r²SCAN + Boltzmann transport with a constant relaxation time gives the Y-Cu compound YCu (Pm-3m, #221) (cell and coordinates from the r²SCAN meta-GGA) (remark: this method missed its lab check on Hall coefficients for a constant mean free path) a low-field ordinary Hall constant at 295 K (positive if hole-like) of 0.982 ×10⁻¹⁰ m³/C.

binary-encounter-Bethe (BEB) theory on Hartree-Fock orbitals with an ωB97M-V threshold predicts that gaseous BMe(NMe3) (name: methyl(trimethylamine)boron) (remark: not checked against measurements) has a peak electron-impact total ionization cross section (TICS) of 16.5 Å² and an electron energy at which the ionization cross section peaks of 70 eV.

PBEsol + Landauer transport gives the bcc Mo(001) / Si-terminated C11b MoSi2(001) junction (from bottom to top, strain no more than 0.8%, close-packed rows aligned) (remark: the same calculation in r2SCAN missed its lab check on sharp joins of pure metals; an idealized interface; may not be converged; sensitive to the cell, as the crystal has few channels) a specific resistance of 8.93 fΩ m², an average electron reflection coefficient, incident from the bottom Mo of 93.8 %, a mean R for electrons entering the interface from the upper MoSi2 of 46.2 % and a Landauer conductance divided by cross-sectional area of 0.07842 ×10¹⁵ S/m².

r²SCAN-D4//PBE0-D3(BJ) gives gaseous CuI (10 Pa in 100 Pa N2) (remark: not checked against measurements) a log₁₀ of the equilibrium monomer fraction on a formula-unit basis at 100 °C of -18.8, a log₁₀ of the equilibrium monomer fraction on a formula-unit basis at 200 °C of -13.1, a log₁₀ of the equilibrium monomer fraction on a formula-unit basis at 300 °C of -9.4 and a log₁₀ of the equilibrium monomer fraction on a formula-unit basis at 400 °C of -6.8.

r2SCAN predicts that Zn migration along the Σ5 (210)[001] symmetric tilt grain boundary in fcc Al (remark: this method missed its lab check) has a substitutional zinc energy relative to the most stable zinc state there of 0.00 eV, a ΔE(Zn_Al–V_Al) vs. the lowest-energy Zn configuration there of 0.41 eV and an interstitial or interstitialcy Zn defect energy, with the most stable Zn state there as zero of 0.08 eV.

LAK on r²SCAN geometries predicts that an In atom (bonded to 5 O at 1.97 to 2.65 Å) in amorphous InGaZnO_x (In/Ga/Zn molar ratio 2/2/1) (quenched, defect-free, sample ID 7) (remark: such values missed their lab check, which had only other elements; a learned potential made the glass) has a quadrupole coupling constant C_Q of ¹¹⁵In of -352 MHz.

r²SCAN+rVV10+SOC gives W-substitutional Al in freestanding ML 2H-WS2 (remark: such values missed their lab check) a trap level E_t − E_v (−1/−2) of 1.85 eV, a trap depth E_c − E_t (−1/−2) of -0.14 eV and a charge-state transition energy E(-1/-2) on the absolute vacuum scale of -3.87 eV.

r2SCAN gives a Ga atom (bonded to 4 O at 1.84 to 1.92 Å) in low-density a-InGaZnO4 (ρ = 5.53 g/cm³) (quenched, defect-free, sample ID 7) (remark: such values missed their lab check; a learned potential made the glass; the sign means little, as η is near 1) a ⁷¹Ga quadrupolar coupling constant C_Q of 11.9 MHz and a η (EFG) of 0.90.

r²SCAN+rVV10 predicts that a surface Ir atom (bonded to 9 Ir, and to N of the adsorbate; 0.1 Å above the adsorbate-free surface's top heavy atom; one of 3 alike) beside the adsorbed product of the step NMe2* → NMe* + CH3* (earlier: NMe2 is adsorbed alone) on clean (111) surface of iridium (areal coverage of 0.98 per square nanometer) (remark: the product may have lower forms) has an Ir-Ir bond length (min) of 2.68 angstrom, an Ir-Ir bond length (max) of 2.77 angstrom and an Ir–N bond length to the adsorbate of 2.02 angstrom.

HSE06 ΔSCF gives an O atom (bonded to 1 Si at 1.56 Å and 1 Ga at 1.78 Å with an angle of 143°; 5.1 Å from the defect's centre; 1.7 Å into the amorphous SiO2 from the interface at the N face (000-1) of GaN) at interstitial H (charge -1; 3.7 Å into the amorphous SiO2 from the interface at the N face (000-1) of GaN) in a stack of slab of GaN with SiO2-covered polar faces (remark: atoms' shifts narrowly missed their lab check; one small model of the interface) an O 1s binding energy shift relative to the average inside the defect-free amorphous SiO2 of -1.77 eV.

harmonic transition-state theory on RPBE//rev-vdW-DF2 gives the reaction CH2C(O)CHC(CH2)O* → CH2CCHC(CH2)O* + O* on Si-terminated PtSi(011) (axes b < a < c) (remark: the surface itself rearranges; the barrier may be too low, as DFT didn't follow the whole path) a common logarithm of the rate constant of the back reaction in s⁻¹ per site, at 300 °C and unit coverages of 4.4.

PBEsol gives the niobium nitride NbN (Fm-3m, #225) (under [111] uniaxial tensile stress) (remark: not checked against measurements; in r2SCAN the structure is unstable, or nearly so, even before it's strained; another distortion may set in much earlier; earlier instabilities weren't tested) an engineering tensile strain at peak stress of 52.5 %.

ωB97X-D3(BJ) predicts that gaseous GeCl3(OMe) (name: trichloro(methoxy)germane) has a Ge Hirshfeld charge of 0.49 e, a least positive chlorine partial atomic charge (Hirshfeld) of -0.12 e, a highest Hirshfeld charge on any Cl atom of -0.10 e and a Hirshfeld charge on the methoxy ligand of -0.15 e.

rev-vdW-DF2//r²SCAN+rVV10 gives the reaction O-H* + In(acac)3 → O-In(acac)2* + Hacac (first ligand exchange) on hydroxylated In2O3 (bixbyite) (111), 3.4 bridging OH/nm^2 (A = 1.78 nm² per surface cell) (remark: r2SCAN+rVV10 missed its lab check on barriers; crowded by its periodic images) an activation energy with respect to the adsorbed reactant of 0.47 eV, a transition-state energy relative to the separated reactants of -1.01 eV and an activation energy of the reverse reaction starting from the adsorbed products of 0.27 eV.

r2SCAN predicts that F_O in a-Ga2O3 (site-averaged, E_F at the CBM, relative to ½F2 and ½O2) (remark: a learned potential made the glass; not checked against measurements) has an E^f (q = +1) of 0.13 eV and an E^f (q = -1) of 0.57 eV.

RPBE//r²SCAN+rVV10 predicts that the reaction thiophene → C4H3S* + H* (by C-H scission, with the H going to the surface's N) on bare TiN(100) surface (A = 1.16 nm² per cell) (remark: r2SCAN+rVV10 missed its lab check on barriers; its electronic state is in doubt) has an energy barrier with respect to the adsorbed state of 0.91 eV and a transition-state energy relative to the separated reactants of 1.28 eV.